Simulation summary

(0001) surface of fluorinated α-Al2O3, 15.3 F atoms/nm², ligand transfer F* + AlCl2(CH3) → Cl* + AlFCl(CH3), which hands Cl to a top Al atom (originally bonded to 3 O and 3 F), A = 1.37 nm² per surface cell / r²SCAN+rVV10 (remark: a surface atom is also pulled from its site; the product has a lower form) / ZPE correction to the reaction energy (separated reactants → separated products): -0.02 eV
glassy Zn2SiO4, reaction Si-O + CH3OH → Si-OCH3 + H-O of one molecule with one Si-O bond, at one 1.66 Å bond picked for a low transition state and for a low product, with the attacked Si bonded to 4 O, and the leaving O to 1 Si and 2 Zn at angles of 125° and 130° to the bond / r²SCAN+rVV10 (remark: a learned potential made the glass; other bonds change too; includes a settling of the glass itself) / ΔZPE of reaction (vs. free molecule + bare glass): 0.09 eV